{"compound": "orthorhombic ordered Sr0.75Ca0.25S", "space_group": "Cmmm, orthorhombic", "method": "TASK", "calculated difference between the minimum direct gap and the fundamental gap with the TASK functional [eV]": 0.00}
{"compound": "hexagonal LiTaO2", "space_group": "P6_3/mmc, hexagonal", "method": "TASK", "calculated difference between the minimum direct gap and the fundamental gap with the TASK functional [eV]": 0.00}
{"compound": "rhombohedral ordered Cd0.8Zn0.2S", "space_group": "R3m, rhombohedral", "method": "TASK", "calculated difference between the minimum direct gap and the fundamental gap with the TASK functional [eV]": 0.00}
{"compound": "orthorhombic In3PS3", "space_group": "Cmc2_1, orthorhombic", "method": "TASK", "calculated difference between the minimum direct gap and the fundamental gap with the TASK functional [eV]": 0.00}
{"compound": "Ag2BeSnS4", "space_group": "I-4", "method": "TASK", "calculated difference between the minimum direct gap and the fundamental gap with the TASK functional [eV]": 0.00}
{"compound": "monoclinic Sr4LaO(BO3)3", "space_group": "Cm, monoclinic", "method": "TASK", "calculated difference between the minimum direct gap and the fundamental gap with the TASK functional [eV]": 0.00}
{"compound": "rhombohedral Ca3SnTe4", "space_group": "R-3m, rhombohedral", "method": "TASK", "calculated difference between the minimum direct gap and the fundamental gap with the TASK functional [eV]": 0.18}
{"compound": "14H-silicon carbide", "method": "TASK", "calculated difference between the minimum direct gap and the fundamental gap with the TASK functional [eV]": 1.22}
{"compound": "defect chalcopyrite CdGa2Te4", "space_group": "I-4", "method": "TASK", "calculated difference between the minimum direct gap and the fundamental gap with the TASK functional [eV]": 0.00}
{"compound": "beta-trilithium phosphate", "method": "TASK", "calculated difference between the minimum direct gap and the fundamental gap with the TASK functional [eV]": 0.10}
{"compound": "Ba3CdO4", "space_group": "R-3c", "method": "TASK", "calculated difference between the minimum direct gap and the fundamental gap with the TASK functional [eV]": 0.00}
{"compound": "orthorhombic ordered Mg0.2Zn0.8Se", "space_group": "Cmc2_1, orthorhombic", "method": "TASK", "calculated difference between the minimum direct gap and the fundamental gap with the TASK functional [eV]": 0.00}
{"compound": "AgScSe2", "space_group": "P3m1", "method": "TASK", "calculated difference between the minimum direct gap and the fundamental gap with the TASK functional [eV]": 0.44}
{"compound": "monoclinic niobium dioxyfluoride", "space_group": "Cc, monoclinic", "method": "TASK", "calculated difference between the minimum direct gap and the fundamental gap with the TASK functional [eV]": 0.00}
{"compound": "MgBeSn2P4", "space_group": "I-4", "method": "TASK", "calculated difference between the minimum direct gap and the fundamental gap with the TASK functional [eV]": 0.12}
{"compound": "tetragonal ordered Mg0.4Cd0.6Se", "space_group": "I-4m2, tetragonal", "method": "TASK", "calculated difference between the minimum direct gap and the fundamental gap with the TASK functional [eV]": 0.00}